Simulation summary

At the r2SCAN level, hexagonal Cs2Ge4O9 (P6_3/m) shows a dNN(Ge–O) of 1.72 Å and a dNN(Cs–O) of 3.05 Å.
According to HSE06, Sc2MgSi2 (P4/mbm) has a calculated Eg of 0.00 eV.
According to r2SCAN, trigonal CdKAsF6 (P312) has a mh (∥ ab) of 8.2 m₀.
According to r2SCAN, monoclinic SnGaPt2Sr (P2_1/m) has a reflectance (λ = 450 nm) of 51 %, a reflectance (λ = 550 nm) of 61 %, a reflectance (λ = 633 nm) of 66 % and a reflectance (λ = 650 nm) of 65 %.
At the r2SCAN level, monoclinic Ru2Y2B2C (C2/m) shows an average QTAIM charge of Y of 1.78 e, an average QTAIM charge of Ru of -0.40 e, an average QTAIM charge of B of -0.69 e and an average QTAIM charge of C of -1.36 e.
At the r2SCAN+rVV10 level, orthorhombic LiK2CsI4 (Cmcm) shows a calculated Eg of 4.49 eV.
According to r2SCAN, monoclinic La3PO3 (C2/m) has a m*_DOS (electrons) of 1.0 m₀, an effective conduction band density of states (300 K) of 2.6e+19 per cm³, an energy separation to the next conduction band of 0.04 eV, a hole effective mass mp* of 0.61 m₀, a hole DOS mass mdh of 2.1 m₀ and a VB effective density of states at 300 K of 7.8e+19 per cm³.
According to r2SCAN, the 193Ir Mössbauer spectrum of AgIr3O9 (P21/m) has a mean isomer shift δ with respect to metallic iridium of 0.13 mm/s.